First-principles data

V4N2AsSb (P-6m2) was studied in HSE03, where its mean atomic volume equals 12 Å^3/atom.
trigonal InAuNiSn (P3m1) (+0.75% biaxial strain parallel to (11-20)) was studied in HSEsol+SOC, where its mean atomic volume equals 19 Å^3/atom.